Computed values

Formula  Case  Method  Remark  Result
S substituting for Al at the coincidence interface of Al3Sc(111) with O-terminated α-quartz SiO2(0001)  substituting for Al 1.0 Å from the interface plane, one solute atom per 0.87 nm², matched at 3:4 surface cells, rotated by 30°, SiO2 strained by 1.7% and 1.7%  r²SCAN  not checked against measurements; an idealized interface, with no sites tried inside the SiO2; the partner has distorted; a lower structure may exist  segregation energy E_seg (zero: solute substituting in bulk Al3Sc, negative: bound) -2.11 eV
clean TiN(100) surface  Cl atom (bonded to Ti of the surface; one of 2 alike) of reacted Cl2 (split into 2 × Cl (on Ti)), surface concentration Γ = 0.86 nm⁻²  r2SCAN ΔSCF on r2SCAN+rVV10 geometries  its lab check passed, but had no case like this; other products may be lower  Cl 2p3/2 core-level binding energy relative to E_F (calibrated against one experimental peak) 198.00 eV
amorphous AlN  one Kr atom, at one cell's lowest site, centred 2.15 Å from the nearest atom of the undisturbed glass, closest contact Kr to N 2.49 Å  r2SCAN+rVV10  not checked against measurements; a learned potential made the glass  E(host + dissolved gas) − E(host) − E(free gas) 4.76 eV; ΔZPE of dissolution 0.03 eV
gaseous ZrH2F  name: fluorodihydridozirconium  ωB97M-V without VV10//ωB97X-D3(BJ)  not checked against measurements  average static electronic dipole polarizability 8.47 Å^3